DFT (LDA) gives a (100)-oriented orthorhombic Sr$_2$ZnSb$_2$ surface (Cmc2$_1$) (9.2 Å thick film) a theoretical bandgap energy of 0.59 eV.
DFT (r2SCAN) predicts that tetragonal CoSn$_4$ (P4/nbm) has a D(E) averaged from about 0.2 eV below to about 0.2 eV above E$_F$ of 0.396 states/eV per atom.
DFT-PBEsol predicts that Pt$_{\mathrm{Ru}}$ in tetragonal Zr$_2$RuZn (P4/mmm) (site fraction 1/8) has a D(E) averaged from about 0.4 eV below to about 0.4 eV above E$_F$ of 0.635 states/eV per atom.
r²SCAN+SOC predicts that the (10-11) surface of Pd2AuBi4 (R-3m) (7.8 Å film) has a WF of 4.16 eV.
TM predicts that Pd$_{\mathrm{Ag}}$ (site 2 of 4) in tetragonal Ag$_9$Ga$_2$Sn (P4/mmm) (site fraction 1/18) (remark: doubtful: the cell isn't fully relaxed) has an energy of substitution of -0.78 eV.
DFT (r2SCAN) gives Ag2HgSiS3Se (Cm) an E$_f$ of -0.39 eV per atom.
DFT-PBEsol gives N$_{\mathrm{O}}$ (next to 4 Eu) in pyrochlore Eu$_2$Hf$_2$O$_7$ (site fraction 1/28) a D(E) averaged from about 0.4 eV below to about 0.4 eV above E$_F$ of 0.743 states/eV per atom, a spin polarization around the Fermi energy of 99.58 %, a total magnetic moment per cell of 47 μB and a maximum spin magnetic moment on a single atom of 6.077 μB.
SevenNet-l3i5 (machine-learned potential) predicts that triclinic Ga$_3$AlIn$_2$Sb$_3$As$_3$ (P1) has a compression modulus of 48 GPa.
DFT-PBEsol gives F$_{\mathrm{Cl}}$ in tetragonal La$_3$Ga$_4$Cl (I4/mcm) (site fraction 1/4) a D(E) averaged from about 0.4 eV below to about 0.4 eV above E$_F$ of 0.412 states/eV per atom.
DFT-PBEsol gives tetragonal MgNi$_4$Ag$_4$ (I4/mmm) an average volume per atom of 13.8 A^3/atom.
r²SCAN+D3(BJ) predicts that monoclinic V$_2$SeS$_3$H$_2$ (Pm) has an average distance from Se to its 6 nearest neighbors of 2.489 Å and an average distance from S to its 6 nearest neighbors of 2.393 Å.
DFT-PBEsol gives a (100)-oriented tetragonal Np surface (P4/nmm) (6.8 Å thick film) a WF of 3.61 eV.
DFT-PBEsol gives Hf$_{\mathrm{Cd}}$ in tetragonal CdAs$_2$ (I4$_1$22) (site fraction 1/8) (remark: doubtful) a total magnetic moment per cell of 0.145 μB and a maximum spin magnetic moment on a single atom of 0.042 μB.
DFT-PBEsol predicts that the (100) surface of FeCoNi3 (I4mm) (6.1 Å film) has a D(E) averaged from about 0.2 eV below to about 0.2 eV above E$_F$ of 1.240 states/eV per atom, a spin polarization around the Fermi energy of -72.28 % and a maximum spin magnetic moment on a single atom of 2.882 μB.
r²SCAN+SOC predicts that Ge$_{\mathrm{Pd}}$[0] (4-fold site) in tetragonal CaPd$_2$GaGe (P4/nmm) (30-atom cell, chemical potentials of the pure elements) (remark: doubtful: it includes the strain energy of another functional's geometry) has an E$_{form}$ of 1.06 eV.
DFT (r2SCAN) predicts that FrLiPo (P4/nmm) has an average volume per atom of 39.5 A^3/atom.
PET-OMat-S (machine-learned potential) predicts that Pd$_{\mathrm{Rh}}$ in hexagonal Rh$_6$B$_2$Sn$_3$Bi$_2$ (P-62m) (site fraction 1/12) has an energy of substitution of 0.24 eV.
r²SCAN+D3(BJ) gives TaWS3Te (Cm) a lattice constant a of 13.32 Å, a cell parameter along the b axis of 3.219 Å, a c-axis length of 5.805 Å, a mass per unit volume of 7.944 g/cc, an average nearest-neighbor distance of 2.474 Å and a cell angle beta (conventional cell) of 98.72 degrees.
SOGGA gives the (100) surface of Ni3Fe (P4/nmm) (4.9 Å film) (remark: doubtful: it includes the strain energy of another functional's geometry) a surface energy of 2.92 J/m².
DFT-PBEsol gives a (100)-oriented monoclinic Nb$_5$In$_2$ surface (C2/m) (9.9 Å thick film) a surface energy of 2.08 J/m².
rev-vdW-DF2 predicts that a 2D slab of rhombohedral HfSHBr (R3m) (number of layers: 2) has a harmonic mean of the directional hole effective masses of 0.597 m0.
r²SCAN+SOC predicts that a (001)-oriented orthorhombic ZrRh$_8$Sb$_2$ surface (Immm) (6.1 Å thick film) has a D(E) averaged from about 0.2 eV below to about 0.2 eV above E$_F$ of 1.213 states/eV per atom.
PET-OMAD-S+D3(BJ) (machine-learned potential) predicts that a (110)-oriented cubic ordered Rb$_{0.5}$K$_{0.5}$Cl surface (Fm-3m) (8.1 Å thick film) has a surface energy of 0.38 J/m².
HSE03 gives cubic PtIn$_2$ (Fm-3m) a D(E) averaged from about 0.4 eV below to about 0.4 eV above E$_F$ of 0.378 states/eV per atom.